First-principles data

According to r²SCAN, I on S's site in Zn4SeS3 in P-43m (an ordered alloy) has a Bader charge of the I atom (defect charge +1) of -0.41 e.